DFT results

Task: estimate the r2SCAN result for a Ga atom (bonded to 4 O; 3.61 Å from the defect) at interstitial H (charge -1; as H on metal; nearest metals Zn at 1.7 Å, In at 2.0 Å, Zn at 2.4 Å, Ga at 3.2 Å and In at 3.2 Å) in amorphous In-Ga-Zn oxide (In:Ga:Zn = 4:2:3) (remark: not checked against measurements; a learned potential made the glass; usually not the lowest form at this charge; without the cell's charged background, about 0.2 eV higher per unit of positive charge; with the core hole its sign may differ).
Answer: Ga 1s BE shift (initial state only) vs. mean Ga BE of the defect-free film -0.08 eV and initial-state chemical shift of the Ga 1s XPS binding energy from the same atom's defect-free value -0.13 eV

Task: estimate the r2SCAN+rVV10 result for Mo(CO)6 adsorbed on a full inhibitor layer of ethanol (bound by EtOH + OH* → C2H5O* + H2O; 5.4 per nm²), less one molecule per cell, on OH-terminated amorphous Al2O3 (7.2 OH nm⁻²) (1.11 nm² cell) (remark: not checked against measurements; one patch of a glass that a learned potential made; the slab has a lower form).
Answer: ΔE_ads for the molecularly adsorbed state (negative = stable) -0.76 eV

Task: estimate the optB88-vdW//rev-vdW-DF2 result for Ni(cyclo[CCHCHCHCH])(CH2CHCH2) adsorbed on Al/Ni-terminated NiAl(110) precovered with 0.6 Ni(Cp) per nm² (1.64 nm² cell) (remark: the same calculation in rev-vdW-DF2 missed its lab check on clean surfaces).
Answer: formation energy referenced to solid Ni and gas-phase CH4 and H2 8.68 eV

Task: estimate the r2SCAN ΔSCF on r2SCAN+rVV10 geometries result for a C atom (bonded to 3 H and N; one of 8 alike) of intact adsorbed Ti(NMe2)4 on amorphous Si3N4 with NH2 and NH surface densities of 4.3 and 4.3 nm⁻², respectively (coverage 0.86 per nm²) (remark: not checked against measurements; one small patch, and a learned potential made the glass; the surface is metastable, as it has a lower form; partly dissociated, with a bond stretched by over 18%; a bond of the surface opens).
Answer: C 1s core-level shift with respect to C bound to 3 H and N in gaseous Ti(NMe2)4 -0.88 eV, initial-state part of the C 1s shift (relative to C bonded to 3 H and N in gaseous Ti(NMe2)4) 0.13 eV and final-state (screening) part of the C 1s shift (relative to C bonded to 3 H and N in gaseous Ti(NMe2)4) -1.01 eV

Q: What does HSE06 give for Gd on Si's site in zinc-blende GeSi in F-43m?
A: The minimum Gd–Ge interatomic distance in charge state +1 is 2.71 Å, the Gd off-site displacement, q = +1 is 1.09 Å, the minimum Gd–Ge interatomic distance in charge state 0 is 2.72 Å, the Gd off-site displacement, q = 0 is 1.06 Å, the minimum Gd–Ge interatomic distance in charge state -1 is 2.76 Å and the Gd off-site displacement, q = -1 is 1.08 Å.

Q: What does r2SCAN+rVV10 give for polar o-Hf0.5Zr0.5O2 with 12.5% of the cations replaced by Lu and 3.12% of the O sites left vacant as compensation (stress-free, one quasi-random Hf14Zr14Lu4O62 cell) (remark: not checked against measurements)?
A: The computed Eg (counting any defect levels) is 4.18 eV.

Q: What does PBE0-D3(BJ)//ωB97X-D3(BJ) give for the gas-phase electron-impact dissociative ionization e + RuHF → RuH⁺ + F + 2e (remark: not checked against measurements; a ground state's spin is unsure)?
A: The thermochemical threshold at 0 K is 12.57 eV.

Q: What does r2SCAN+rVV10//rev-vdW-DF2 give for the reaction Ru(acac)2(CO)* → Ru(acac)(CO)* + acac* on Ru(10-15) (acac: acetylacetonate) (remark: the same calculation in rev-vdW-DF2 missed its lab check; the barrier may be far too high, as the path may not begin at the reactant's lowest pose; no saddle, and the path may rise further)?
A: The forward barrier on the proposed reaction coordinate, measured from the adsorbed reactant is 0.29 eV.